Computed values

When BaSr<sub>2</sub>S<sub>3</sub> (space group C2/c) is calculated with DFT (PBEsol), the volume is 28 Å³/atom.

When CdPb4SSe4 (space group I4/m) is calculated with PET-MAD-S 1.6 (machine-learned potential) (remark: without LO-TO splitting), the top zone-centre optical mode is 188 cm-1.